Computed values

Calculations on the Pb$_{Si}$ defect in β-trisilicon tetranitride [P6$_3$/m] (with the pure elements as reservoirs) with HSE (remark: not checked against measurements) yield a defect formation energy E^f for a mid-gap Fermi level of 7.17 eV, a lowest-formation-energy charge state at midgap of 0.00 e, a defect formation energy at the valence band maximum (q = 0) of 7.17 eV and a defect formation energy at the valence band maximum (q = -2) of 13.63 eV.